First-principles data

- Zr in place of Hf at the 180° domain wall on (010) in polar orthorhombic (Pca21) HfO2, with the tetragonal pattern kept and the polar layers in register, at -2% biaxial strain across the polar axis, charge 0, defect at (0, 0, 0) of the non-polar parent's cell, one defect per 52 Å² of wall: LDA on r2SCAN+rVV10 geometries (remark: not checked against measurements) binding energy to the wall (positive if they attract) 0.041 eV, size of its energy difference between the two domains 0.000 eV
- amorphous SiO2 of ordinary density, built by bond switching, one HF molecule, at one cell's lowest site, centred 2.64 Å from the nearest atom of the undisturbed glass, closest contact H to O 1.75 Å: r2SCAN+rVV10 (remark: not checked against measurements; the glass is a bond-switching model) solution energy (from the free gas, negative if bound) -0.50 eV, zero-point correction to the solution energy 0.07 eV
- HfO2 (space group Pca21), C on O's site next to Si on Hf's site, charge +2, at a 4-fold site of O, C1 symmetry, atom: the defect's Si, with 3 O and 1 C as neighbours: DFT (r2SCAN) (remark: the structure may be metastable in r2SCAN) on-site force constant (stiffest axis, with all other atoms held) 44.6 eV/Å², on-site force constant (middle axis, with all other atoms held) 33.7 eV/Å², on-site force constant (softest axis, with all other atoms held) 27.4 eV/Å²
- the reaction Mo(CH3)Cl4* + H* → MoCl4* + CH4* on Mo(111): harmonic transition-state theory on rev-vdW-DF2 (remark: this method missed its lab check on barriers; the path may rise further; only an estimate, as no saddle converged; further bonds break past the saddle) log10 of the backward rate constant in s⁻¹ (300 °C, per site at unit coverages) 13.1
- beta-silicon nitride, Ge_Si–P_Si pair, M_tot = 1 μ_B at q = 0, M_tot = 0 μ_B at q = -1, metastable state at q = -1: hybrid DFT (HSE06) (remark: one charge is never the lowest (negative U); such values missed their lab check) emission width at 0 K (hole capture at charge -1) 0.66 eV
- C (space group Fd-3m), Se on C's site, net spin 1 μB at charge +1 and 0 μB at charge 0: DFT (r2SCAN) (remark: such energies were too low in their lab check) vertical emission energy if radiative (electron capture at charge +1) 0.75 eV, vertical photoionization energy (electron release from charge 0) 1.46 eV, vertical emission energy if radiative (hole capture at charge 0) 2.90 eV, vertical photoionization energy (hole release from charge +1) 3.61 eV
- additional zinc atom in the amorphous ZrSiO4 matrix, net charge 0, mean of per-cell minimum-energy sites: HSE06 on r2SCAN geometries (remark: not checked against measurements; a learned potential made the glass) solution energy (against a free Zn atom) 0.41 eV
- fluorinated wurtzite-phase ZnO(10-10) carrying 11.9 F/nm², surface Zn atom (bonded to 2 F and O, and to Cl of the adsorbate; 1.3 Å below the adsorbate-free surface's top heavy atom) beside reacted BCl3 (split into BCl2 (on O) and Cl (on Zn)), surface coverage 0.75 nm⁻²: HSE06 ΔSCF on r2SCAN+rVV10 geometries (remark: its lab check passed, but had no case like this; the surface is metastable, as it has a lower form; other products may be lower) core-level Zn 2p3/2 binding-energy shift (relative to the substrate's own line) 0.70 eV
- Ge(100)-2×1 surface saturated with H–Ge–Ge–OH dimers, all oriented the same way within a row, C atom (in CH3; bonded to 3 H, and to Ge of the surface) of reacted InMe3 (split into C2H6In (on O) and CH3 (on Ge)), surface coverage 0.78 nm⁻²: PBEsol ΔSCF on r2SCAN+rVV10 geometries (remark: its lab check passed, but had no case like this; other products may be lower) core-level C 1s binding energy (from the vacuum level of the adsorbate-free surface, calibrated to one measured line) 288.84 eV
- sapphire (aluminium oxide), N_O–Si_Al pair, charge -1, spin 1/2, about C1 symmetry, nucleus: O with 3 Al at 1.79 to 1.91 Å, 2.37 Å from the atom with the most spin: r2SCAN on HSE06 geometries (remark: this charge is never the stable one; in a test radical the isotropic part was over 25% off the all-electron value) isotropic ¹⁷O hyperfine coupling a -86.5 MHz, axial ¹⁷O hyperfine coupling b (A∥ = a + 2b) -9.58 MHz
- interstitial O near the interface of amorphous HfO2 on amorphous InGaZnO4, 1.1 Å into the amorphous InGaZnO4 from interface 1, bonded to 1 Hf + 1 O + 1 Zn at charge +2, bonded to 2 In + 1 Zn at charge -2, Fermi level at the VBM of amorphous InGaZnO4, against O2 molecules: hybrid DFT (HSE06) (remark: one site in one model; includes a wider rearrangement of the stack; not checked against measurements) formation energy (charge +1) -0.33 eV
- TiRu (space group Pm-3m), La solute, chemical potentials bounded by the elemental phases or spontaneous vacancy formation, competing compounds not considered: RPBE on r2SCAN geometries (remark: the same calculation in r2SCAN missed its lab check; this route is in doubt) equilibrium activation energy of diffusion by Ti vacancies, from its most stable site (Ru-rich) 3.91 eV, equilibrium activation energy of diffusion by Ti vacancies, from its most stable site (Ti-rich) 5.40 eV
- amorphous Ga2O3 (a-Ga2O3), Ga atom (neighbours O at 1.81, 1.85, 1.91 and 1.92 Å; nearest metal Ga at 2.91 Å; 3.85 Å from the defect) at an O vacancy (charge +2; the missing O was bonded to 3 Ga; nearest metals Ga at 1.9 Å, Ga at 2.4 Å, Ga at 2.7 Å, Ga at 3.0 Å and Ga at 3.2 Å): DFT (r2SCAN) (remark: not checked against measurements; a learned potential made the glass; without the cell's charged background, about 0.2 eV higher per unit of positive charge; with the core hole its sign may differ) initial-state Ga 1s binding-energy shift (relative to its element's mean in the defect-free film) 0.18 eV, initial-state Ga 1s binding-energy shift (relative to the same atom without the defect) 0.71 eV
- bixbyite indium sesquioxide (space group Ia-3), point defect Ru_In, indium site having 6 oxygen neighbours, mean distance 2.18 Å, excess of spin-up over spin-down worth 3 μB at charge +2 and 2 μB at charge +1: DD-r2SCAN mass-weighted displacement ΔQ between the charge states (+2/+1) 1.50 amu^½ Å, largest displacement of an atom between the charge states (+2/+1) 0.10 Å
- h-BN (space group P63/mmc), Si on B's site next to a vacancy of B, at the measured lattice, charge -3, spin 1/2, about C1 symmetry, nucleus: N with 3 B at 1.44 to 1.47 Å, 3.27 Å from the atom with the most spin: DD-PBE0 on HSE06 geometries isotropic ¹⁴N hyperfine coupling a 6.16 MHz, axial ¹⁴N hyperfine coupling b (A∥ = a + 2b) 1.30 MHz, quadrupole coupling eQVzz/h of ¹⁴N -0.19 MHz, net spin on the atom (in its Voronoi cell) 0.032 electrons
- interstitial O in amorphous InGaZnO4 of low density (4.75 g/cm³), at a site where it rests at charge 0 as a peroxide ion, with O bonded to Zn at 1.92 Å, In at 2.20 Å, and O bonded to In at 2.14 Å, In at 2.31 Å: hybrid DFT (HSE06) (remark: a learned potential made the glass; not checked against measurements, and a related check on crystals missed; a single hole may be bound too weakly; one site in one model; includes a lasting rearrangement of the glass) effective correlation energy U -1.07 eV
- RuAl (CsCl prototype), Σ3 (111)[1-10] symmetric tilt grain boundary, Ta on Ru site, A = 0.62 nm² per solute: DFT (r2SCAN) (remark: not checked against measurements) segregation energy from a substitutional site in bulk RuAl (negative if bound) (most stable site) -0.45 eV
- InAs (space group F-43m), in tension along [221], other stresses relaxed: HSE06 on r2SCAN geometries (remark: on a coarse k-mesh that may miss the band edges) band gap (at r2SCAN's highest stress) 0.22 eV
- zircon-type hafnium orthosilicate, B_Si–H_i pair, charge +1, spin 1/2, about C1 symmetry, nucleus: Si with 4 O at 1.62 to 1.63 Å, 3.2 Å from the atom with the most spin: r2SCAN on HSE06 geometries (remark: the isotropic part lacks core polarization) isotropic ²⁹Si hyperfine coupling a 1.84 MHz, axial ²⁹Si hyperfine coupling b (A∥ = a + 2b) -0.32 MHz
- ferroelectric LiNbO3 (space group R3c), Pb on Nb's site: r2SCAN with HSE06 band edges (remark: a further charge may be stable; this method missed its lab check) highest stable charge 1 e, lowest stable charge -3 e
- Al2O3/Ge(001), Ge atom (bonded to 1 N at 1.92 Å and 3 Ge at 2.43 to 2.54 Å; bonded to the added N; 1.9 Å into the Ge from the interface) at a Ge dangling bond (backed by three Ge) with N in place of the Ge (charge 0; 1.1 Å into the Ge from the interface) in a stack: hybrid DFT (HSE06) (remark: one small model of the interface) intrinsic-atomic-orbital (IAO) charge of Ge (ground state) 0.34 e
- nitrogen on the oxygen site near the interface of a-Al2O3 on a-InGaZnO4, site in the amorphous InGaZnO4 film, 1.8 Å off interface 2, bonds to 2 indium and 2 zinc: TASK (remark: one site in one model; the same calculation in HSE06 missed its lab check) effective correlation energy U (charge 0) 0.39 eV
- gallium zinc oxide (amorphous, 1 Ga per 1 Zn), O atom (bonded to 1 Ga and 3 Zn; 3.68 Å from the defect) at an O vacancy (charge +2; the missing O was bonded to 4 Zn; nearest metals Zn at 2.3 Å, Zn at 2.5 Å, Zn at 2.7 Å, Zn at 2.7 Å and Ga at 3.3 Å): LAK on r2SCAN geometries (remark: such values missed their lab check; a learned potential made the glass) quadrupole coupling C_Q of ¹⁷O -4.05 MHz
- transition state for the gas-phase ligand-exchange reaction NbI5 + TiCl4 → NbClI4 + TiCl3I, reaction step 2 of 2 on the singlet potential energy surface: ωB97X-D3(BJ) Nb-I distance (bond that the reaction breaks) 2.87 Å, Nb-I Mayer bond order (bond that the reaction breaks) 0.69, Ti-Cl distance (bond that the reaction breaks) 3.59 Å, Ti-Cl Mayer bond order (bond that the reaction breaks) 0.03, Nb-Cl distance (bond that the reaction forms) 2.31 Å, Nb-Cl Mayer bond order (bond that the reaction forms) 1.15